Simulation summary

Within HSE06 ΔSCF on r2SCAN+rVV10 geometries, an N atom (bonded to 2 C and Hf; N-C 1.44 to 1.46 Å, N-Hf 2.04 Å) of intact adsorbed Hf(NMe2)4 on hydroxylated (-111) facet of m-HfO2 bearing 2.3 terminal and 2.3 bridging OH groups plus 2.3 adsorbed H2O per nm² (adsorption density 0.76 nm⁻²) (remark: not checked against measurements; at best metastable, as a reacted form is lower; a bond of the surface opens) is found to have a N 1s core-electron binding energy shift (ΔCEBE) relative to N coordinated by 2 C and one Hf in the free TDMAH molecule of -0.58 eV.